Q: What does DLPNO-CCSD(T)/CBS//B3LYP-D4 plus ωB97M-V/SMD solvation give for acid hydrolysis of the Si–N bond in the silicon nitride cluster model Si(NH₂)₃-NH₂ by H₃O⁺ in aqueous solution (no added explicit waters, c(etchant) = 1 mol dm⁻³, via an associative pathway) (remark: this method missed its lab check; with so few waters the barrier may be far off; ωB97M-V's Si-N barriers are far below those from measured etch rates)?
A: The maximum Gibbs energy rise from the reactants or any minimum to a later transition state at 25 °C is 66.4 kJ mol⁻¹ and the log10 of the Eyring rate constant per bond (s⁻¹) at 25 °C and 1 M etchant is 1.2.

Q: What does r²SCAN-D4/SMD//B3LYP-D4 give for hydrolytic cleavage of the gallium–arsenic bond of the GaAs model compound Ga(OH)₂(H₂O)-AsH₂ by H2O in an aqueous medium (3 extra explicit H2O, pure water, hydrolysis reaction) (remark: this method missed its lab check; the metal has fewer neighbors than in many solids, so may react far more easily than its film; the metal may hold too few waters; ωB97M-V's barriers on metals are below measured ones)?
A: The maximum Gibbs energy rise from the reactants or any minimum to a later transition state at 25 °C is 63.6 kJ mol⁻¹ and the log10 of the pseudo-first-order Eyring rate constant per bond in s⁻¹ at 25 °C in pure water is 1.7.

Q: What does r²SCAN-D4/SMD//B3LYP-D4 give for the aqueous cleavage of the Si-O bond of Si(OH)2-O in the ring Si(OH)2O(SiH2O)2 (a cluster model of strained SiO2) by OH⁻ with N(CH3)4⁺ (1 M pre-complexed etchant, +3 explicit H2O, associative route) (remark: this method missed its lab check)?
A: The maximum Gibbs energy rise from the reactants or any minimum to a later transition state at 25 °C is 54.0 kJ mol⁻¹ and the log10 of the pseudo-first-order Eyring rate constant per bond in s⁻¹ at 25 °C and 1 mol/L preassociated etchant is 3.3.

Task: estimate the ωB97M-V/C-PCM//B3LYP-D4 result for Si–C bond breaking by F⁻ in aqueous solution for SiF₃–C₆H₅, a cluster model of an unexposed or plasma-treated low-k dielectric film (3 added explicit waters, c(etchant) = 1 mol/L, associative path instead of the lowest path located) (remark: this method missed its lab check; rough, as a constrained structure stands in for a saddle).
Answer: maximum Gibbs energy rise from the reactants or any minimum to a later transition state at 25 °C 118.2 kJ mol⁻¹

Task: estimate the LC-ωPBE-D3(BJ)/SMD//B3LYP-D4 result for the reaction in water of the OH⁻ anion with the silicon nitride model compound SiF₃-NHSiH₃ to break the Si–N bond (1 M etchant, 2 more waters treated explicitly, associative channel) (remark: this method missed its lab check; ωB97M-V's Si-N barriers are far below those from measured etch rates).
Answer: maximum Gibbs energy rise from the reactants or any minimum to a later transition state at 25 °C 57.9 kJ mol⁻¹ and log10 of the Eyring rate constant per bond (s⁻¹) at 25 °C and 1 M etchant 2.7

Q: What does LC-ωPBE-D3(BJ)/SMD//B3LYP-D4 give for the aqueous cleavage of the Si-H bond of Si(SiH3)3-H (a cluster model of silicon) by F⁻ (6 further explicit waters, etchant at 1 mol/L, an alternative to the lowest path found, direct path with no adduct) (remark: this method missed its lab check)?
A: The maximum Gibbs energy rise from the reactants or any minimum to a later transition state at 25 °C is 121.6 kJ mol⁻¹.

Q: What does PBE0-D3(BJ)/SMD//B3LYP-D4 give for acid hydrolysis of the Si–N bond in the silicon nitride cluster model SiF₃-NHSiF₃ by H₃O⁺ in aqueous solution (1 M etchant, 3 more waters treated explicitly, associative channel) (remark: this method missed its lab check; probably too high, as the hydronium must stay beside the bond; ωB97M-V's Si-N barriers are far below those from measured etch rates)?
A: The maximum Gibbs energy rise from the reactants or any minimum to a later transition state at 25 °C is 46.4 kJ mol⁻¹ and the log10 of the Eyring rate constant per bond (s⁻¹) at 25 °C and 1 M etchant is 4.7.

Task: estimate the LC-ωPBE-D3(BJ)/SMD//B3LYP-D4 result for the aqueous cleavage of the Si-O bond of Si(OSiH3)3-OSiH3 (a cluster model of SiO2) by H2PO4⁻ (3 further explicit waters, etchant at 1 mol/L, associative path) (remark: this method missed its lab check).
Answer: maximum Gibbs energy rise from the reactants or any minimum to a later transition state at 25 °C 52.2 kJ mol⁻¹ and log10 of the Eyring rate constant per bond (s⁻¹) at 25 °C and 1 M etchant 3.7

Q: What does ωB97M-V/C-PCM//B3LYP-D4 give for the aqueous cleavage of the Si-N bond of Si(NH2)(OH)2-NH2 (a cluster model of silicon nitride) by two HF (3 further explicit waters, etchant at 1 mol/L, its parts already together, associative path) (remark: this method missed its lab check; ωB97M-V's Si-N barriers are far below those from measured etch rates)?
A: The maximum Gibbs energy rise from the reactants or any minimum to a later transition state at 25 °C is 39.0 kJ mol⁻¹ and the log10 of the pseudo-first-order Eyring rate constant per bond in s⁻¹ at 25 °C and 1 mol/L preassociated etchant is 6.0.

Q: What does PBE0-D3(BJ)/SMD//B3LYP-D4 give for the Si–H bond-breaking reaction in the aqueous acid hydrolysis of SiH₃-H by H₃O⁺ (1 M etchant, +3 explicit H2O, direct reaction, no adduct formed) (remark: this method missed its lab check; probably too high, as the hydronium must stay beside the bond)?
A: The maximum Gibbs energy rise from the reactants or any minimum to a later transition state at 25 °C is 124.2 kJ mol⁻¹ and the log10 of the Eyring rate constant per bond (s⁻¹) at 25 °C and 1 M etchant is -9.0.

Task: estimate the DLPNO-CCSD(T)/CBS//B3LYP-D4 plus ωB97M-V/SMD solvation result for Si-O bond breaking by H₃PO₄(aq) in SiO₂ modeled as a SiF₃-OSiH₃ cluster (1 further explicit water, etchant at 1 mol/L, a second alternative to the lowest path found, associative path) (remark: this method missed its lab check).
Answer: maximum Gibbs energy rise from the reactants or any minimum to a later transition state at 25 °C 65.7 kJ mol⁻¹

Task: estimate the LC-ωPBE-D3(BJ)/SMD//B3LYP-D4 result for the Si-O bond cleavage of cluster Si(C₆H₅)(OH)₂-OSiH₃ (modelling a low-k film or a silane monolayer) by aqueous H₃PO₄ (1 M etchant, 3 more waters treated explicitly, associative channel) (remark: this method missed its lab check).
Answer: maximum Gibbs energy rise from the reactants or any minimum to a later transition state at 25 °C 64.2 kJ mol⁻¹ and log10 of the Eyring rate constant per bond (s⁻¹) at 25 °C and 1 M etchant 1.5

Q: What does LC-ωPBE-D3(BJ)/SMD//B3LYP-D4 give for the aqueous cleavage of the Si-N bond of SiF3-NHBH2 (a cluster model of SiBN) by HF (3 further explicit waters, etchant at 1 mol/L, associative path) (remark: this method missed its lab check; ωB97M-V's Si-N barriers are far below those from measured etch rates)?
A: The maximum Gibbs energy rise from the reactants or any minimum to a later transition state at 25 °C is 40.6 kJ mol⁻¹ and the log10 of the Eyring rate constant per bond (s⁻¹) at 25 °C and 1 M etchant is 5.7.

Q: What does PBE0-D3(BJ)/SMD//B3LYP-D4 give for attack of H₂O₂ on the oxidized niobium nitride surface model NbO(OH)₂-NHNbO(OH)₂ in water that cleaves Nb–N and leaves O–O intact (3 extra explicit H2O, [etchant] = 1 M, incoming ligand coordinates to the metal first) (remark: this method missed its lab check; the metal has fewer neighbors than in many solids, so may react far more easily than its film; the metal may hold too few waters; ωB97M-V's barriers on metals are below measured ones; forms with a further bridge, which can be much lower, were left out)?
A: The maximum Gibbs energy rise from the reactants or any minimum to a later transition state at 25 °C is 7.8 kJ mol⁻¹ and the log10 of the Eyring rate constant per bond (s⁻¹) at 25 °C and 1 M etchant is 11.4.

Q: What does ωB97M-V/SMD//B3LYP-D4 give for the aqueous cleavage of the Si-Si bond of Si(OH)₂-Si on an edge of a ten-atom silicon cage capped with H, as on a (100) face (a cluster model of silicon), by HF with H₃O⁺ (1 M pre-complexed etchant, +3 explicit H2O, associative route) (remark: this method missed its lab check; a lower path may exist)?
A: The maximum Gibbs energy rise from the reactants or any minimum to a later transition state at 25 °C is 80.5 kJ mol⁻¹ and the log10 of the pseudo-first-order Eyring rate constant per bond in s⁻¹ at 25 °C and 1 mol/L preassociated etchant is -1.3.

Q: What does ωB97M-V/SMD//B3LYP-D4 give for the aqueous cleavage of the Si-O bond of Si(OH)3-OGe(OH)3 (a cluster model of SiGe's oxide) by OH⁻ with N(CH3)4⁺ (3 further explicit waters, etchant at 1 mol/L, its parts already together, associative path) (remark: this method missed its lab check)?
A: The maximum Gibbs energy rise from the reactants or any minimum to a later transition state at 25 °C is 43.9 kJ mol⁻¹ and the log10 of the pseudo-first-order Eyring rate constant per bond in s⁻¹ at 25 °C and 1 mol/L preassociated etchant is 5.1.

Task: estimate the PBE0-D3(BJ)/SMD//B3LYP-D4 result for the oxidation by aqueous H₂O₂ of the Si–Si bond in silicon modeled as a Si(OH)₃–Si(SiH₃)₃ cluster (1 M etchant, +3 explicit H2O, multi-step oxidation) (remark: this method missed its lab check).
Answer: maximum Gibbs energy rise from the reactants or any minimum to a later transition state at 25 °C 80.4 kJ mol⁻¹ and log10 of the Eyring rate constant per bond (s⁻¹) at 25 °C and 1 M etchant -1.3

Task: estimate the ωB97M-V/SMD//B3LYP-D4 result for the aqueous cleavage of the Ge-Ge bond of Ge(OH)2-Ge on an edge of a ten-atom cage cut from germanium and capped with H, as on a (100) face (a cluster model of germanium) by water (3 further explicit waters, in pure water, direct path with no adduct) (remark: this method missed its lab check; rough, as its top isn't a saddle; ωB97M-V's barriers for Ge and SiGe are far above those from measured etch rates).
Answer: maximum Gibbs energy rise from the reactants or any minimum to a later transition state at 25 °C 129.7 kJ mol⁻¹ and log10 of the pseudo-first-order Eyring rate constant per bond in s⁻¹ at 25 °C in pure water -9.9

Q: What does ωB97M-V/C-PCM//B3LYP-D4 give for the aqueous cleavage of the Si-N bond of Si(OPO(OH)2)(OH)2-NHSiH3 (a cluster model of nitride in phosphoric acid) by HO2⁻ (keeping its O-O bond) (3 added explicit waters, c(etchant) = 1 mol/L, associative path instead of the lowest path located) (remark: this method missed its lab check; ωB97M-V's Si-N barriers are far below those from measured etch rates)?
A: The maximum Gibbs energy rise from the reactants or any minimum to a later transition state at 25 °C is 80.9 kJ mol⁻¹.

Task: estimate the ωB97M-V/SMD//B3LYP-D4 result for the aqueous cleavage of the Sc-O bond of Sc(OH)F(H2O)-OSc(OH)2(H2O) (a cluster model of Sc2O3) by HCl (3 further explicit waters, etchant at 1 mol/L, its parts already together, an alternative to the lowest path found, a path on which the metal first binds the new group) (remark: this method missed its lab check; the metal has fewer neighbors than in many solids, so may react far more easily than its film; the metal may hold too few waters; ωB97M-V's barriers on metals are below measured ones; forms with a further bridge, which can be much lower, were left out).
Answer: maximum Gibbs energy rise from the reactants or any minimum to a later transition state at 25 °C 59.7 kJ mol⁻¹

Q: What does r²SCAN-D4/SMD//B3LYP-D4 give for water-induced Si–Si bond scission in the SiH(SiH₃)₂-SiH₃ cluster model of silicon in aqueous solution (pure water, 2 explicit water molecules added, direct reaction, no adduct formed) (remark: this method missed its lab check)?
A: The maximum Gibbs energy rise from the reactants or any minimum to a later transition state at 25 °C is 146.0 kJ mol⁻¹ and the log10 of the pseudo-first-order Eyring rate constant per bond in s⁻¹ at 25 °C in pure water is -12.8.

Task: estimate the LC-ωPBE-D3(BJ)/SMD//B3LYP-D4 result for the aqueous cleavage of the Ge-Ge bond of Ge(OGeH3)2(GeH3)-GeH3 (a cluster model of germanium under its native oxide) by water (associative mechanism, in pure water, 3 extra water molecules treated explicitly) (remark: this method missed its lab check; ωB97M-V's barriers for Ge and SiGe are far above those from measured etch rates).
Answer: maximum Gibbs energy rise from the reactants or any minimum to a later transition state at 25 °C 150.2 kJ mol⁻¹ and log10 of the pseudo-first-order Eyring rate constant per bond in s⁻¹ at 25 °C in pure water -13.5

Task: estimate the ωB97M-V/SMD//B3LYP-D4 result for Si nitride Si-N scission by H₃PO₄ (Si(NH₂)₃-NH₂ cluster, aqueous phase) (no added explicit waters, c(etchant) = 1 mol dm⁻³, via an associative pathway) (remark: this method missed its lab check; ωB97M-V's Si-N barriers are far below those from measured etch rates).
Answer: maximum Gibbs energy rise from the reactants or any minimum to a later transition state at 25 °C 33.2 kJ mol⁻¹ and log10 of the Eyring rate constant per bond (s⁻¹) at 25 °C and 1 M etchant 7.0

Q: What does PBE0-D3(BJ)/SMD//B3LYP-D4 give for the aqueous oxidation of the Ge-H bond of GeH2(SiH3)-H (a cluster model of SiGe) by peracetic acid with HF (3 further explicit waters, etchant at 1 mol/L, its parts already together, one-step oxidation) (remark: this method missed its lab check; B3LYP-D4 and ωB97M-V disagree, so the saddle may be misplaced; ωB97M-V's barriers for Ge and SiGe are far above those from measured etch rates)?
A: The maximum Gibbs energy rise from the reactants or any minimum to a later transition state at 25 °C is 100.0 kJ mol⁻¹ and the log10 of the pseudo-first-order Eyring rate constant per bond in s⁻¹ at 25 °C and 1 mol/L preassociated etchant is -4.7.

Task: estimate the r²SCAN-D4/SMD//B3LYP-D4 result for OH⁻-induced Ge-H bond rupture in the Ge(GeH₃)₃-H germanium cluster, with N(CH₃)₄⁺, in water (extra explicit H2O: 3, etchant: 1 mol/L, preassociated, pathway: direct, no adduct) (remark: this method missed its lab check; ωB97M-V's barriers for Ge and SiGe are far above those from measured etch rates).
Answer: maximum Gibbs energy rise from the reactants or any minimum to a later transition state at 25 °C 114.9 kJ mol⁻¹ and log10 of the pseudo-first-order Eyring rate constant per bond in s⁻¹ at 25 °C and 1 mol/L preassociated etchant -7.3

Task: estimate the PBE0-D3(BJ)/SMD//B3LYP-D4 result for HF- and H₃O⁺-induced rupture of the Si-O linkage in the Si(CF₃)(OH)₂-OSiH₃ cluster (a model of a low-k film or a silane monolayer) in aqueous solution (1 M pre-complexed etchant, +3 explicit H2O, associative route) (remark: this method missed its lab check).
Answer: maximum Gibbs energy rise from the reactants or any minimum to a later transition state at 25 °C 44.0 kJ mol⁻¹ and log10 of the pseudo-first-order Eyring rate constant per bond in s⁻¹ at 25 °C and 1 mol/L preassociated etchant 5.1

Q: What does LC-ωPBE-D3(BJ)/SMD//B3LYP-D4 give for the Si–F bond-breaking reaction in the aqueous acid hydrolysis of Si(OH)₃-F by H₃O⁺ (1 M etchant, 6 more waters treated explicitly, associative channel) (remark: this method missed its lab check; probably too high, as the hydronium must stay beside the bond)?
A: The maximum Gibbs energy rise from the reactants or any minimum to a later transition state at 25 °C is 76.7 kJ mol⁻¹ and the log10 of the Eyring rate constant per bond (s⁻¹) at 25 °C and 1 M etchant is -0.6.

Task: estimate the ωB97M-V/SMD//B3LYP-D4 result for the aqueous cleavage of the Si-O bond of Si(OH)3-OB(OH)3⁻ (a cluster model of borosilicate glass) by F⁻ with NH4⁺ (1 M pre-complexed etchant, +3 explicit H2O, associative route) (remark: this method missed its lab check).
Answer: maximum Gibbs energy rise from the reactants or any minimum to a later transition state at 25 °C 44.1 kJ mol⁻¹ and log10 of the pseudo-first-order Eyring rate constant per bond in s⁻¹ at 25 °C and 1 mol/L preassociated etchant 5.1

Task: estimate the LC-ωPBE-D3(BJ)/SMD//B3LYP-D4 result for water-induced Si–Si bond scission in the SiF₃-SiH₂OH cluster model of silicon in aqueous solution (3 additional explicit water molecules, pure water, associative pathway, not the lowest one found) (remark: this method missed its lab check).
Answer: maximum Gibbs energy rise from the reactants or any minimum to a later transition state at 25 °C 102.3 kJ mol⁻¹

Q: What does LC-ωPBE-D3(BJ)/SMD//B3LYP-D4 give for Hf-O bond breaking by H₃PO₄(aq) in HfO₂ modeled as a Hf(OH)₃-OHf(OH)₃ cluster (1 M etchant, 3 extra explicit solvent waters, competing path to the lowest found, bond from metal to incoming group forms first) (remark: this method missed its lab check; the metal has fewer neighbors than in many solids, so may react far more easily than its film; the metal may hold too few waters; ωB97M-V's barriers on metals are below measured ones; forms with a further bridge, which can be much lower, were left out)?
A: The maximum Gibbs energy rise from the reactants or any minimum to a later transition state at 25 °C is 65.6 kJ mol⁻¹.

Task: estimate the ωB97M-V/SMD//B3LYP-D4 result for HF-induced Si–C bond scission in Si(CH₃)(OH)₂–CH₃ (low-k OSG cluster model) in water (3 further explicit waters, etchant at 1 mol/L, a second alternative to the lowest path found, direct path with no adduct) (remark: this method missed its lab check).
Answer: maximum Gibbs energy rise from the reactants or any minimum to a later transition state at 25 °C 171.7 kJ mol⁻¹

Q: What does r²SCAN-D4/SMD//B3LYP-D4 give for the aqueous cleavage of the Ga-O bond of [Ga(OH)3-OSi(OH)3]⁻ (a cluster model of a silicate of Ga) by H2O2 (keeping its O-O bond) (1 M etchant, 3 extra explicit solvent waters, competing path to the lowest found, bond from metal to incoming group forms first) (remark: this method missed its lab check; the metal has fewer neighbors than in many solids, so may react far more easily than its film; the metal may hold too few waters; ωB97M-V's barriers on metals are below measured ones; forms with a further bridge, which can be much lower, were left out)?
A: The maximum Gibbs energy rise from the reactants or any minimum to a later transition state at 25 °C is 58.7 kJ mol⁻¹.